DFT results

According to r²SCAN, the (010) surface of TlPb2Se3 (Immm) has an adsorption energy of whole CO2 in r2SCAN of -0.14 eV.

According to r2SCAN+rVV10, Ag2CdSiTe2S2 (C2) has a density of 5.42 g/cm³, an energy above competing phases of 93 meV/atom and a cohesive energy of 3.31 eV/atom.